With HSE06, we obtain for an O vacancy with added NH near the interface of amorphous SiO2 on amorphous InGaZnO4 (6.4 Å into the amorphous InGaZnO4 from interface 1) (remark: one site in one model; the glass itself may hold the carrier; the passivant doesn't stay bonded at the defect; includes a wider rearrangement of the stack; an unsure charge correction; this method missed its lab check) a (+3/0) charge transition level above the VBM of amorphous InGaZnO4 of 1.85 eV.